Calculated properties

a free-standing (0001) film of 6 cation layers cut from α (corundum, R-3c) Ga2O3, indexed on a 5.0 × 5.0 × 13.4 Å cell, with 1 H2O taken up on each face per 22 Å² cell by r²SCAN+rVV10 (remark: not checked against measurements) → energy relative to the bulk β (C2/m) phase and free H2O at 0 K 119.9 meV per cation, energy of the crystal that it was cut from relative to the bulk β (C2/m) phase -1.3 meV per cation